Simulation summary

ordered PtS0.2Se0.8Te (P3m1, No. 156), (0001) biaxial strain, ε = -0.5% / TM / theoretical Eg: 0.00 eV
ordered PbS0.5Te0.5 (R-3m, No. 166), ordered R-3m structure with 38% unlike-atom pairs / PET-OMAD-S (machine-learned potential) / energy relative to the R-3m ordering with 25% unlike pairs: -1.084 meV atom⁻¹
RuAu5 (C2/m, No. 12) / r2SCAN meta-GGA / formation energy: 0.21 eV per atom
ordered Hg0.6Cd0.4Te (R-3m, No. 166) / SG4 (remark: doubtful: it includes the strain energy of another functional's geometry) / formation energy: -0.13 eV per atom
Mg2Co2Ga3 (C2/m, No. 12), (001) biaxial strain, ε = +2% / r2SCAN meta-GGA / unit-cell parameter a: 9.547 Å / unit-cell edge length b: 3.801 Å / lattice parameter c: 6.539 Å / calculated density: 5.767 g cm⁻³ / mean nearest-neighbor separation: 2.458 Å / minimum first-shell coordination distance d_min of Ga: 2.338 Å
ScPtCo2 (P4/mmm, No. 123), ↑↓↑↓ spin order / r2SCAN meta-GGA (remark: doubtful: it relaxed to a cell whose proportions differ from the given one's by over 8%) / net magnetic moment μ: 0.00 μB/atom
BaIn (Cmcm, No. 63) / GGA-PBEsol / average volume per atom: 37.8 A^3/atom
LiCdCl3 (Cmc21, No. 36) / rev-vdW-DF2 / formation energy: -1.50 eV per atom